Simulation summary

Crystal & System & Theory & Remark & Result \\
\hline
clean Pt(111) & surface Pt atom (bonded to 9 Pt, and to F of the adsorbate; 0.1 Å above the adsorbate-free surface's top heavy atom) beside adsorbed atomic F, coverage 0.94 per nm² & PBEsol ΔSCF on r2SCAN+rVV10 geometries & its lab check passed, but had no case like this & E$_{B}$(Pt 4f7/2) (E$_{F}$ = 0, calibrated to one experimental line) 71.43 eV; Pt 4f7/2 core-level shift with respect to the substrate line 0.37 eV \\
CH$_{2}$CH$_{2}$OH adsorbed on the Rh(111) surface precovered with 3.0 × 10^14 PF$_{3}$/cm² & 1.01 nm² cell & r2SCAN+rVV10//rev-vdW-DF2 & the same calculation in rev-vdW-DF2 missed its lab check on clean surfaces; the slab's lower magnetic state isn't used & reaction energy to form it from the gases CH$_{4}$, H$_{2}$O and H$_{2}$ 1.28 eV; adsorption energy difference from the bare surface (positive if weaker) -0.10 eV \\